| crystal | system | theory | result |
|---|---|---|---|
| initially clean monoclinic HfO2(-111) with 5.3 S per nm² substituted for O | recoil ejection of HfS3 from the surface, outward-normal kick to the whole HfS3 group incl. shared ligands, 3 Hf-O and 5 S-Hf bonds to the surface, Hf 1.44 Å below the highest atom, 1.31 nm² cell, 0 K, one trajectory, 17.5 eV recoil, departing fragment = kicked atoms plus ligands that stayed on them, minus any that broke away | r2SCAN molecular dynamics | total on-site magnetic moment of the departing fragment's atoms at 15.54 fs 0.00 Bohr magnetons; total on-site magnetic moment of the departing fragment's atoms at 34.06 fs 0.00 Bohr magnetons; total on-site magnetic moment of the departing fragment's atoms at 53.74 fs 0.00 Bohr magnetons; total on-site magnetic moment of the departing fragment's atoms at 77.72 fs 0.00 Bohr magnetons; total on-site magnetic moment of the departing fragment's atoms at 107.72 fs 0.00 Bohr magnetons; total on-site magnetic moment of the departing fragment's atoms at 137.72 fs 0.00 Bohr magnetons |
| (110) surface of aluminum, initially bare, with 8.9 bromine atoms added per square nanometer | recoil ejection of AlBr2 from the surface, single trajectory, 2.983 eV kick to the whole AlBr2 group along the outward normal (2 Al-Br surface bonds, Al 1.16 Å below the topmost atom), 0.90 nm² cell at 0 K, fragment taken as the kicked atoms with the ligands they carried, less any lost on the way | r2SCAN molecular dynamics | total on-site magnetic moment of the departing fragment's atoms at 31.23 fs 0.00 Bohr magnetons; total on-site magnetic moment of the departing fragment's atoms at 66.3 fs 0.00 Bohr magnetons; total on-site magnetic moment of the departing fragment's atoms at 128.63 fs 0.00 Bohr magnetons |